First-principles data

[rev-vdW-DF2] Re on W's site beside an adatom of H in free-standing monolayer 2H-WSe2 (remark: the same atoms are lower as another defect; not checked against measurements): formation energy when neutral (from hcp Re, H2 gas and bcc W) = 2.48 eV
[hybrid DFT (HSE06)] free-standing 2H-MoS2 monolayer with Ru at the S site (remark: a hybrid suits the metal reservoir poorly; not checked against measurements): formation energy when neutral (from hcp Ru and α-S) = 4.18 eV